Computed values

Calculations on a (0001)-oriented surface of Hf-Pd compound HfPd3 (R-3m) (18.3 Å thick film) with HSE06 (remark: doubtful) yield a workfunction of 4.80 eV.
Calculations on a (100)-oriented surface of HfWTi2O8 (hafnium tungsten titanium oxide) (Cmmm) (9.9 Å thick film) with HSE06 (remark: doubtful: the cells may differ in a second way, such as a distortion that only some of them made, so their differences needn't come from the stated change) yield a workfunction of 4.53 eV.